- ZnGa4ON4 [Imm2, no. 44], temperature: 300: DFT-r2SCAN c-axis lattice thermal conductivity at 300 K from the Boltzmann transport equation with r2SCAN 21.65 W/m·K
- Mg2ZnP2 [P3m1, no. 156]: DFT-r2SCAN hydrostatic charge constant (d_h) 9.4 pC/N, lowest eigenvalue of the piezoelectric strain tensor d_3jk (field along polar axis 3) -7.6 pC/N, maximum shear-mode piezoelectric charge coefficient 31.4 pC/N, maximum thickness-shear mode (TSM) coupling k² 12.0 %
- KVMoO6 [R3m, no. 160]: DFT-r2SCAN ε_elec from r2SCAN 5.12
- chalcopyrite zinc germanium nitride, carriers: electrons: a model fitted to full electron-phonon transport (PBEsol, on bands fitted to HSE06's) n-type PF_max (averaged over directions, model fitted to full electron-phonon matrix elements) 13 μW/(cm K²)
- Mg2Hg [P4/nmm]: DFT-r2SCAN resistivity–MFP product 10.3 10⁻¹⁶ Ω m², ρλ along the best axis 9.5 10⁻¹⁶ Ω m², ρ × λ (worst-case axis) 12.4 10⁻¹⁶ Ω m², transport spin polarisation P_t (negative for minority spin) 0.00 %
- Zr2Nb4Pb [I4/mmm, no. 139]: anisotropic Eliashberg theory in r²SCAN superconducting transition temperature from anisotropic Eliashberg theory with the r2SCAN functional 7.5 K
- BaSr3Mn4O12 [R-3m, no. 166]: r²SCAN+U density 6.02 g/cm^3, energy relative to competing phases 72 meV atom⁻¹
- InSn2Br5(213) [I4/mcm, no. 140]: r²SCAN+rVV10 surface energy per unit area 0.24 J/m2
- dicalcium nitride (Ca2N) [R-3m, no. 166]: DFT-r2SCAN enthalpy of formation -0.90 eV/atom
- titanium dioxide-II [Pbcn, no. 60]: DFT-HSE06 calculated min. direct gap 4.30 eV, density 4.37 g/cm^3, energy relative to competing phases 29 meV atom⁻¹ [observed: density 4350 kg/m³, or 4.35 g/cm³ (α-PbO2 type, theoretical density from unit cell); TiO2 (anatase, I41/amd): smallest direct gap 3.5 eV]
- BaScSi [P4/nmm, no. 129], wavelength: 633, thickness: 10: r²SCAN+rVV10, from the optical spectrum free-carrier plasma frequency ω_p 2.10 eV
- chromium nitride (CrN) [P-6m2, no. 187]: DFT-r2SCAN density 6.46 g/cm^3, energy relative to competing phases 333 meV atom⁻¹, cohesion energy 4.67 eV/atom, D(E_F) 0.37 per eV per atom [observed: CrN (NaCl type, Fm-3m): cohesive energy 5.14 eV per atom; CrN (cubic, Fm-3m): density 6.14 g/cm³ (theoretical density)]